Simulation summary

[HSE12s+SOC] TlKSe2 (I4/mcm): calculated Eg (direct) = 1.896 eV
[LC-ωPBE] Zr2TiHfS8 (C2): median of the optical transition energies = 10.68 eV
[EAM (force field)] Al4CuAgNi (Pm) (remark: doubtful: it relaxed to a cell whose proportions differ from the given one's by over 8%): bulk elastic modulus = 111 GPa
[r²SCAN] SnCa6O8 (Fm-3m), point defect P_O (6-fold site), 1 out of 16: net magnetic moment of the simulation cell (spin only) = 0.999 μB, largest local spin magnetic moment μ_spin = 0.336 μB
[GGA-PBEsol] ZnCo2ScGe2 (P-3m1), point defect Mg_Zn, 1 out of 6: average DOS within approximately ±0.4 eV of the Fermi level = 0.655 states/eV per atom
[PET-OMat-S (machine-learned potential)] Al2AgMn (P4/mmm): atomic volume = 14.8 Å^3/atom
[r²SCAN] Nb2CN (Cmc21): calculated bandgap = 0.00 eV
[GGA-PBEsol] lanthanum scandate (LaScO3) (P-6m2), (11-20)-oriented surface, 17.8 Å slab: E_vac − E_CBM = 4.21 eV
[optPBE-vdW] Nb6MoCr (I4/mmm), (100) surface, 6.8 Å film: magnetization M = 0.10 Bohr magnetons per atom
[GGA-PBEsol] KNaZnSe2, (001) film, about 8 Å thick (on the ordered crystal's own axes), with O for the outermost Se: avg. NN distance rNN = 2.298 angstrom, vertical distance between the top and bottom atoms = 5.239 angstrom, nearest-neighbor distance between a substituted site and the rest of the film = 1.813 angstrom
[SCAN] SnSi2Ge3 (P21): average DOS within approximately ±0.4 eV of the Fermi level = 0.079 states/eV per atom
[vdW-DF-cx] Ga3IrMg3Ge2 (P31m): average DOS within approximately ±0.4 eV of the Fermi level = 0.333 states/eV per atom
[HSE] AlIn2AsSb2 (I-4m2): calculated Eg (direct) = 0.723 eV
[GGA-PBEsol] Bi2SnBa (Cmcm): atomic volume = 33.6 Å^3/atom
[r²SCAN+rVV10] Pb2KC2O6F (P63/mmc), sheet, 2L: E_vac − E_VBM = 5.50 eV
[HSE] AgBiSF2 (Cmcm), (100) surface, 5.7 Å film: calculated Eg (direct) = 3.652 eV